Calculated properties

hafnium indium carbide MAX phase (P6$_3$/mmc)
functional: vdW-DF-cx
D(E) averaged from about 0.2 eV below to about 0.2 eV above E$_F$: 0.246 states/eV per atom

CuSnAs2 (I-42d), (110) surface, 6.2 Å film
functional: RPBE
D(E) averaged from about 0.2 eV below to about 0.2 eV above E$_F$: 0.327 states/eV per atom

C54 TiGe2 (Fddd), (001) surface, 8.7 Å film
functional: r2SCAN meta-GGA
D(E) averaged from about 0.2 eV below to about 0.2 eV above E$_F$: 0.824 states/eV per atom

Ta4InTe4Se4 (F-43m), (001) surface, 5.5 Å film
functional: r2SCAN meta-GGA
D(E) averaged from about 0.2 eV below to about 0.2 eV above E$_F$: 0.793 states/eV per atom

NbRu2Al (Fm-3m), (110) surface, 6.4 Å film
functional: vdW-DF-cx
D(E) averaged from about 0.2 eV below to about 0.2 eV above E$_F$: 0.756 states/eV per atom

HfZrN$_2$ (P-6m2)
functional: DFT (PBE)
D(E) averaged from about 0.2 eV below to about 0.2 eV above E$_F$: 0.260 states/eV per atom

Au$_2$AgSn (Cmcm)
functional: r2SCAN meta-GGA
D(E) averaged from about 0.2 eV below to about 0.2 eV above E$_F$: 0.273 states/eV per atom

W$_2$Mo$_5$(0 0 1) slab (C2/m), 15.5 Å thick film
functional: DFT (PBE)
D(E) averaged from about 0.2 eV below to about 0.2 eV above E$_F$: 0.735 states/eV per atom

orthorhombic dimolybdenum carbide(0 1 0) slab, 6.1 Å thick film
functional: DFT (PBE)
D(E) averaged from about 0.2 eV below to about 0.2 eV above E$_F$: 0.781 states/eV per atom

PtCoO$_2$ delafossite(11-20) slab, 8.4 Å thick film
functional: DFT-LDA
D(E) averaged from about 0.2 eV below to about 0.2 eV above E$_F$: 0.708 states/eV per atom
spin polarisation near the Fermi level: -23.29 %
maximum site-projected spin moment: 1.697 Bohr magnetons

B2 CoFe (Pm-3m)
functional: DFT (PBEsol)
D(E) averaged from about 0.2 eV below to about 0.2 eV above E$_F$: 0.726 states/eV per atom
spin polarisation near the Fermi level: -60.66 %
maximum site-projected spin moment: 2.725 Bohr magnetons
measured: ordered moment = 2.9 μB (for Fe, ordered alloy, neutron diffraction and magnetometer)

TaNiAl$_2$(1 0 0) slab (I-4m2), 5.6 Å thick film
functional: WC
D(E) averaged from about 0.2 eV below to about 0.2 eV above E$_F$: 0.710 states/eV per atom

NbCo3 (P63/mmc)
functional: rSCAN
D(E) averaged from about 0.2 eV below to about 0.2 eV above E$_F$: 0.848 states/eV per atom

Ni$_2$Al$_5$(1 0 0) slab (C2/m), 13.3 Å thick film
functional: r2SCAN meta-GGA
D(E) averaged from about 0.2 eV below to about 0.2 eV above E$_F$: 0.369 states/eV per atom

ZrTi$_2$N$_3$(1 1 0) slab (I4/mmm), 4.4 Å thick film
functional: DFT (PBE)
D(E) averaged from about 0.2 eV below to about 0.2 eV above E$_F$: 0.400 states/eV per atom

LaRuSi$_3$(1 0 0) slab (I4mm), 8.5 Å thick film
functional: rev-vdW-DF2
D(E) averaged from about 0.2 eV below to about 0.2 eV above E$_F$: 0.443 states/eV per atom

ZrMoS4 (Pmmn), sheet, 2 layers
functional: DFT-LDA
D(E) averaged from about 0.2 eV below to about 0.2 eV above E$_F$: 0.617 states/eV per atom

TaW$_2$N$_3$(10-10) slab (P-62c), 4.3 Å thick film
functional: DFT (PBEsol)
D(E) averaged from about 0.2 eV below to about 0.2 eV above E$_F$: 0.515 states/eV per atom

AgCdIn(1 1 0) slab (Fmmm), 7.0 Å thick film
functional: AM05
remark: doubtful
D(E) averaged from about 0.2 eV below to about 0.2 eV above E$_F$: 0.428 states/eV per atom

Hf$_2$Ta$_3$ (C2/m)
functional: DFT (PBEsol)
D(E) averaged from about 0.2 eV below to about 0.2 eV above E$_F$: 1.304 states/eV per atom

3R-Nb$_2$CS$_2$, isolated sheet, 3 layers thick
functional: DFT (PBEsol)
D(E) averaged from about 0.2 eV below to about 0.2 eV above E$_F$: 0.298 states/eV per atom

BaCa$_5$(1 0 0) slab (C2/m), 9.8 Å thick film
functional: PBE+D4
D(E) averaged from about 0.2 eV below to about 0.2 eV above E$_F$: 1.496 states/eV per atom

PtNiSi$_2$(0 1 0) slab (Pmc2$_1$), 11.6 Å thick film
functional: AM05
D(E) averaged from about 0.2 eV below to about 0.2 eV above E$_F$: 0.481 states/eV per atom

PdNi$_3$(0 1 0) slab (P2$_1$/m), 3.6 Å thick film
functional: DFT (PBEsol)
D(E) averaged from about 0.2 eV below to about 0.2 eV above E$_F$: 1.658 states/eV per atom
spin polarisation near the Fermi level: -78.81 %
maximum site-projected spin moment: 0.806 Bohr magnetons

LiPdAgIn (F-43m), (110) surface, 6.8 Å film
functional: DFT (PBE)
D(E) averaged from about 0.2 eV below to about 0.2 eV above E$_F$: 0.538 states/eV per atom

PdSe2 (Pa-3), (010) surface, 6.3 Å film
functional: DFT-LDA
remark: doubtful
D(E) averaged from about 0.2 eV below to about 0.2 eV above E$_F$: 0.262 states/eV per atom

Ru$_5$Pt(0 1 0) slab (Pmmn), 19.3 Å thick film
functional: DFT (PBEsol)
D(E) averaged from about 0.2 eV below to about 0.2 eV above E$_F$: 1.051 states/eV per atom

aluminum antimonide (AlSb) (Cmcm)
functional: DFT-LDA
D(E) averaged from about 0.2 eV below to about 0.2 eV above E$_F$: 0.336 states/eV per atom
Fermi-surface average of v$_F$: 8.440 10⁵ m/s

tungsten (W) (Im-3m)
functional: LDA (VWN)
D(E) averaged from about 0.2 eV below to about 0.2 eV above E$_F$: 0.480 states/eV per atom
Fermi-surface average of v$_F$: 8.284 10⁵ m/s

TaNbN2 (Imm2), (100) surface, 4.4 Å film
functional: DFT (PBE)
D(E) averaged from about 0.2 eV below to about 0.2 eV above E$_F$: 0.850 states/eV per atom

PdSeS (P21/c), (001) surface, 11.6 Å film
functional: DFT (PBEsol)
remark: doubtful
D(E) averaged from about 0.2 eV below to about 0.2 eV above E$_F$: 0.248 states/eV per atom

NbSSe (P63mc)
functional: PBE+D3(BJ)
D(E) averaged from about 0.2 eV below to about 0.2 eV above E$_F$: 0.865 states/eV per atom